rMS-RPBEl predicts that Sc4TeSe in #63 (remark: doubtful: it includes the strain energy of another functional's geometry) has a ΔE_mix vs. I4/mmm Sc2Te and I4/mmm Sc2Se of 21.38 meV per atom.